Computed values

## MgAu2Al (space group P63/mmc), (10-10) surface, 3.8 Å film
r2SCAN+D3(BJ)-ATM results
near-Fermi-level density of states (DOS, window half-width ≈ 0.2 eV): 0.372 states/eV per atom

## CdHgTe2 (space group P3m1), (11-20) surface, 7.0 Å film
DFT (PBE) results
electron affinity: 3.96 eV

## Al2SiO5 (space group Cmcm), (001) surface, 4.5 Å film
DFT (PBE) results
ionization energy: 5.21 eV

## Mg2SnO4 (magnesium orthostannate) (space group Pbam), (100) surface, 13.0 Å film
PBE+D3 results
calculated direct gap Eg,dir: 1.766 eV

## NiAl (nickel monoaluminide) (space group R-3m), neutral hydrogen interstitial (H_i), under +1.6% of biaxial strain in the (0001) plane ({111} on the underlying cubic axes), 32-atom cell
DFT (PBE) results
maximum host-atom displacement: 0.066 angstrom

## CdZnO2 (space group R3m), neutral zinc vacancy (V_Zn), 28-atom cell, from the pure elements
PET-OMat-S (machine-learned potential) results
energy of formation: 5.19 eV

## 3R-tungsten disulfide, sheet, 3 layers
r2SCAN+D3(BJ) results
electron effective mass m*: 0.30 m_0

## chalcopyrite InGaP2, (110) surface, 8.0 Å film
DFT (PBE) results
ionization energy: 5.28 eV